Q: What does ωB97X-D3(BJ) give for gaseous hfac⁺ (singlet, rearranged, cation of: the neutral radical of the hexafluoroacetylacetonato ligand) (remark: the ion is at best metastable)?
A: The shortest carbon–oxygen distance is 1.187 Å, the shortest C-C distance is 1.432 Å, the shortest carbon–hydrogen distance is 1.099 Å and the shortest carbon–fluorine distance is 1.310 Å.